We ran DFT-r2SCAN on FeRh<sub>2</sub>As (I4/mmm, no. 139) and found that its E<sub>f</sub> is -0.20 eV atom⁻¹.
We ran DFT-r2SCAN on Th3P4-type Th<sub>3</sub>Sb<sub>4</sub> and found that its E<sub>f</sub> is -1.11 eV atom⁻¹.
We ran r2SCAN+D4 on C<sub>2</sub>H<sub>5</sub>SCl (P2<sub>1</sub>, no. 4) and found that its E<sub>f</sub> is -0.19 eV atom⁻¹.
We ran DFT-r2SCAN on stannite Cu2CdGeSe4 (I-42m) and found that its E<sub>f</sub> is -0.42 eV atom⁻¹.
We ran r2SCAN+rVV10 on Al<sub>3</sub>PS<sub>3</sub> (Pmn2<sub>1</sub>, no. 31) and found that its E<sub>f</sub> is -1.08 eV atom⁻¹.
We ran DFT-HSE06 on CaMgZn4N4 (P-3m1) and found that its E<sub>f</sub> is -0.29 eV atom⁻¹.
We ran DFT-r2SCAN on MnHf<sub>3</sub>N<sub>3</sub> (P4/mmm, no. 123) and found that its E<sub>f</sub> is -1.62 eV atom⁻¹.
We ran DFT-HSE06 on LiCuP<sub>2</sub>O<sub>6</sub> (C2/c, no. 15) and found that its E<sub>f</sub> is -2.02 eV atom⁻¹.
We ran DFT-r2SCAN on Ba<sub>2</sub>B<sub>6</sub>O<sub>11</sub> (Fdd2, no. 43) and found that its E<sub>f</sub> is -2.82 eV atom⁻¹.
When thorium nitride fluoride (ThNF) (R-3m, no. 166) is calculated with DFT-r2SCAN, the E<sub>f</sub> is -3.03 eV atom⁻¹.
We ran DFT-r2SCAN on Hf<sub>2</sub>FeOs (Fm-3m, no. 225) and found that its E<sub>f</sub> is -0.46 eV atom⁻¹.
When LaB<sub>2</sub>N<sub>3</sub> (Cmc2<sub>1</sub>, no. 36) is calculated with DFT-r2SCAN, the E<sub>f</sub> is -1.43 eV atom⁻¹.
We ran DFT-PBE on URhGa<sub>5</sub> (P4/mmm, no. 123) and found that its E<sub>f</sub> is -0.44 eV atom⁻¹.
When CaTa<sub>2</sub>B<sub>6</sub> (P6/mmm, no. 191) is calculated with DFT-PBE, the E<sub>f</sub> is -0.60 eV atom⁻¹.
We ran DFT-r2SCAN on Sc4Ge4B3 (R3m) and found that its E<sub>f</sub> is -0.52 eV atom⁻¹.
When FeTeCl<sub>7</sub> (R3m, no. 160) is calculated with DFT-PBE, the E<sub>f</sub> is -0.74 eV atom⁻¹.